orthorhombic ZrTa₃Ni₂ [Fmm2]; DFT-r2SCAN; DOS at EF: 0.99 per eV per atom
monoclinic Ti₂VO₅(OH) [P2₁/c]; r2SCAN+U; calculated band-gap energy: 1.14 eV